crystal	space group	functional	refractive index in the long-wavelength limit	high-frequency dielectric constant	refractive index at a wavelength of 589 nm	long-wavelength birefringence	birefringence at a wavelength of 589 nm	Abbe value
LiZnBO₃	No. 2	r²SCAN shifted to the HSE06 gap	1.67	2.78	1.68	0.071	0.073	63